First-principles data

## cubic Mo (Im-3m, no. 229), randomly distributed substitutional In on Mo sites, N_defects/N_sites = 12.0/100
r²SCAN on PBEsol geometries results
g(E_F), electronic density of states per atom at the Fermi level: 0.56 states/(eV atom)

## NiSi (Pnma), randomly placed Mg atoms on Si sites, 6.2 per 100 lattice sites, or 12% of the Si sites
PBEsol results
remark: a cell changed shape, which a film might not allow
g(E_F), electronic density of states per atom at the Fermi level: 0.24 states/(eV atom)

## hexagonal TaN (P-6m2, no. 187), substrate-free layer, 1.3 nm thick, parallel to the (0001) plane, thickness 9 atomic layers, two Ta-terminated surfaces, plus an ordered top-side Cl adlayer, areal density 6.7 at./nm²
RPBE on rescaled r²SCAN geometries results
remark: a slightly lower magnetic state may exist
DOS at E_F per conductor atom: 0.233 states/(eV atom)

## cubic Rh (Fm-3m, no. 225), freestanding [100]-oriented nanowire, 0.98 nm in diameter,, 21 atoms/cell
r²SCAN results
remark: magnetic here, unlike the bulk, perhaps spuriously; functionals differ widely on its moments; another spin state competes
g(E_F), electronic density of states per atom at the Fermi level: 1.36 states/(eV atom)

## cubic ScAl (Pm-3m, no. 221), substrate-free layer, 1.19 nm thick, parallel to the (110) plane, thickness of 5 atomic planes
PBEsol on rescaled r²SCAN geometries results
g(E_F), electronic density of states per atom at the Fermi level: 0.585 states/(eV atom)

## TiAl (P4/mmm), free-standing 1.39 nm thick (111) film, indices of the four-atom cell, 6 atomic layers
RPBE on rescaled r²SCAN geometries results
remark: a lower magnetic state may have been missed
g(E_F), electronic density of states per atom at the Fermi level: 0.767 states/(eV atom)